Compound & Symmetry & System & Functional & Result \\
\hline
Cu$_{2}$InAlTe$_{4}$ & I$\bar{4}$ & - & r2SCAN & largest eigenvalue of κ$_{lat}$ (r2SCAN, phonon BTE, T = 300 K) 7.61 W/(m K) \\
Cu2CdSiTeS3 & Pmn21 & temperature: 300 & r2SCAN & largest eigenvalue of κ$_{lat}$ (r2SCAN, phonon BTE, T = 300 K) 2.94 W/(m K); κ$_{L}$ (avg., isotopically pure, 300 K, r2SCAN-BTE) 2.64 W/(m K); four-phonon contribution to the total scattering rate of heat-carrying phonons at 300 K (BTE, r2SCAN) 13.1 %; Λ at κ$_{cum}$/κ$_{L}$ = 0.5 (r2SCAN phonon BTE, 300 K) 127.6 nm; lattice contribution to the thermal conductivity along a at 300 K (Boltzmann transport, r2SCAN functional) 2.74 W/(m K); BTE-calculated b-direction phonon thermal conductivity κ$_{ph}$ at 300 K in r2SCAN 2.18 W/(m K) \\
CdAl$_{4}$As$_{4}$Se & R3m & - & r2SCAN & largest eigenvalue of κ$_{lat}$ (r2SCAN, phonon BTE, T = 300 K) 21.21 W/(m K) \\
Mg2Ga2Te2S3 & P-3m1 & - & r²SCAN+rVV10 & largest eigenvalue of κ$_{lat}$ (r2SCAN, phonon BTE, T = 300 K) 5.24 W/(m K) \\
ZnBeO$_{2}$ & Pna2$_{1}$ & temperature: 300 & r2SCAN & largest eigenvalue of κ$_{lat}$ (r2SCAN, phonon BTE, T = 300 K) 24.19 W/(m K); κ$_{L}$ (avg., isotopically pure, 300 K, r2SCAN-BTE) 24.15 W/(m K); four-phonon contribution to the total scattering rate of heat-carrying phonons at 300 K (BTE, r2SCAN) 4.0 %; Λ at κ$_{cum}$/κ$_{L}$ = 0.5 (r2SCAN phonon BTE, 300 K) 209.0 nm; lattice contribution to the thermal conductivity along a at 300 K (Boltzmann transport, r2SCAN functional) 20.74 W/(m K); BTE-calculated b-direction phonon thermal conductivity κ$_{ph}$ at 300 K in r2SCAN 24.19 W/(m K) \\
BiCuTe$_{2}$ & P3m1 & temperature: 300 & r²SCAN+rVV10 & largest eigenvalue of κ$_{lat}$ (r2SCAN, phonon BTE, T = 300 K) 1.58 W/(m K); κ$_{L}$ (avg., isotopically pure, 300 K, r2SCAN-BTE) 1.43 W/(m K); four-phonon contribution to the total scattering rate of heat-carrying phonons at 300 K (BTE, r2SCAN) 14.1 %; Λ at κ$_{cum}$/κ$_{L}$ = 0.5 (r2SCAN phonon BTE, 300 K) 37.6 nm; lattice contribution to the thermal conductivity along a at 300 K (Boltzmann transport, r2SCAN functional) 1.58 W/(m K); BTE-calculated b-direction phonon thermal conductivity κ$_{ph}$ at 300 K in r2SCAN 1.58 W/(m K) \\
Cu$_{2}$ZnSiSe$_{2}$S$_{2}$ & P1 & temperature: 300 & r2SCAN & largest eigenvalue of κ$_{lat}$ (r2SCAN, phonon BTE, T = 300 K) 5.26 W/(m K); κ$_{L}$ (avg., isotopically pure, 300 K, r2SCAN-BTE) 5.07 W/(m K); four-phonon contribution to the total scattering rate of heat-carrying phonons at 300 K (BTE, r2SCAN) 10.6 %; Λ at κ$_{cum}$/κ$_{L}$ = 0.5 (r2SCAN phonon BTE, 300 K) 140.0 nm; lattice contribution to the thermal conductivity along a at 300 K (Boltzmann transport, r2SCAN functional) 5.15 W/(m K); BTE-calculated b-direction phonon thermal conductivity κ$_{ph}$ at 300 K in r2SCAN 4.79 W/(m K) \\
kesterite Ag$_{2}$ZnSiS$_{4}$ & - & - & r²SCAN+rVV10 & largest eigenvalue of κ$_{lat}$ (r2SCAN, phonon BTE, T = 300 K) 0.77 W/(m K) \\
Ga2SbSe4 & P4/nnc & - & r²SCAN+rVV10 & largest eigenvalue of κ$_{lat}$ (r2SCAN, phonon BTE, T = 300 K) 3.86 W/(m K) \\
Mg$_{2}$Ge$_{3}$O$_{8}$ & C2/m & - & r2SCAN & largest eigenvalue of κ$_{lat}$ (r2SCAN, phonon BTE, T = 300 K) 24.60 W/(m K) \\
spinel zinc rhodium oxide & - & - & r2SCAN & largest eigenvalue of κ$_{lat}$ (r2SCAN, phonon BTE, T = 300 K) 52.54 W/(m K) \\
CuZn$_{2}$AlTe$_{4}$ & I$\bar{4}$2m & - & r2SCAN & largest eigenvalue of κ$_{lat}$ (r2SCAN, phonon BTE, T = 300 K) 11.27 W/(m K) \\
Li$_{2}$ZnSiTe$_{4}$ & I$\bar{4}$2m & - & r2SCAN & largest eigenvalue of κ$_{lat}$ (r2SCAN, phonon BTE, T = 300 K) 6.95 W/(m K); r2SCAN isotope effect P = (κ$_{pure}$ − κ$_{nat}$)/κ$_{nat}$ on the lattice thermal conductivity at 300 K 3.8 % \\
CaIn$_{10}$O$_{16}$ & R3m & - & r2SCAN & largest eigenvalue of κ$_{lat}$ (r2SCAN, phonon BTE, T = 300 K) 5.88 W/(m K) \\
Ca$_{3}$SnTe$_{4}$ & R$\bar{3}$m & temperature: 300 & r2SCAN & largest eigenvalue of κ$_{lat}$ (r2SCAN, phonon BTE, T = 300 K) 2.13 W/(m K); κ$_{L}$ (avg., isotopically pure, 300 K, r2SCAN-BTE) 2.11 W/(m K); four-phonon contribution to the total scattering rate of heat-carrying phonons at 300 K (BTE, r2SCAN) 21.5 %; Λ at κ$_{cum}$/κ$_{L}$ = 0.5 (r2SCAN phonon BTE, 300 K) 15.0 nm; lattice contribution to the thermal conductivity along a at 300 K (Boltzmann transport, r2SCAN functional) 2.13 W/(m K); BTE-calculated b-direction phonon thermal conductivity κ$_{ph}$ at 300 K in r2SCAN 2.13 W/(m K) \\
K$_{4}$CdAs$_{2}$ & R$\bar{3}$m & - & r²SCAN+rVV10 & largest eigenvalue of κ$_{lat}$ (r2SCAN, phonon BTE, T = 300 K) 1.30 W/(m K) \\
CuZnBeInSe$_{4}$ & I$\bar{4}$ & temperature: 300, grain: 20 & r²SCAN+rVV10 & largest eigenvalue of κ$_{lat}$ (r2SCAN, phonon BTE, T = 300 K) 8.40 W/(m K); κ$_{L}$ (avg., isotopically pure, 300 K, r2SCAN-BTE) 8.26 W/(m K); four-phonon contribution to the total scattering rate of heat-carrying phonons at 300 K (BTE, r2SCAN) 14.4 %; Λ at κ$_{cum}$/κ$_{L}$ = 0.5 (r2SCAN phonon BTE, 300 K) 132.6 nm; lattice contribution to the thermal conductivity along a at 300 K (Boltzmann transport, r2SCAN functional) 8.40 W/(m K); BTE-calculated b-direction phonon thermal conductivity κ$_{ph}$ at 300 K in r2SCAN 8.40 W/(m K) \\
KTiPSe5 & C2/m & - & r2SCAN & largest eigenvalue of κ$_{lat}$ (r2SCAN, phonon BTE, T = 300 K) 0.90 W/(m K) \\
arsenopyrite-type RuSbTe & - & - & r2SCAN & largest eigenvalue of κ$_{lat}$ (r2SCAN, phonon BTE, T = 300 K) 18.85 W/(m K) \\
Mg$_{2}$CdZnS$_{4}$ & Pmn2$_{1}$ & temperature: 300 & r²SCAN+rVV10 & largest eigenvalue of κ$_{lat}$ (r2SCAN, phonon BTE, T = 300 K) 9.20 W/(m K); κ$_{L}$ (avg., isotopically pure, 300 K, r2SCAN-BTE) 7.86 W/(m K); four-phonon contribution to the total scattering rate of heat-carrying phonons at 300 K (BTE, r2SCAN) 10.8 %; Λ at κ$_{cum}$/κ$_{L}$ = 0.5 (r2SCAN phonon BTE, 300 K) 159.1 nm; lattice contribution to the thermal conductivity along a at 300 K (Boltzmann transport, r2SCAN functional) 9.20 W/(m K); BTE-calculated b-direction phonon thermal conductivity κ$_{ph}$ at 300 K in r2SCAN 6.26 W/(m K) \\
CuAu-I-type Ga$_{2}$SbAs & - & - & r²SCAN+rVV10 & largest eigenvalue of κ$_{lat}$ (r2SCAN, phonon BTE, T = 300 K) 28.29 W/(m K) \\
delafossite AgScO2 & R-3m & - & r2SCAN & largest eigenvalue of κ$_{lat}$ (r2SCAN, phonon BTE, T = 300 K) 28.92 W/(m K); bulk-normalised phonon thermal conductivity κ$_{ph}$/κ$_{ph}$,bulk at grain size d = 50 nm and T = 300 K (r2SCAN) 50.9 % \\
Na$_{3}$VOS$_{3}$ & Pnma & - & r²SCAN+rVV10 & largest eigenvalue of κ$_{lat}$ (r2SCAN, phonon BTE, T = 300 K) 2.00 W/(m K); increase in lattice thermal conductivity on isotopic purification at 300 K (dispersion-corrected r2SCAN) 0.83 % \\
BaSrLuBiO$_{6}$ & Pc & - & r2SCAN & largest eigenvalue of κ$_{lat}$ (r2SCAN, phonon BTE, T = 300 K) 2.57 W/(m K) \\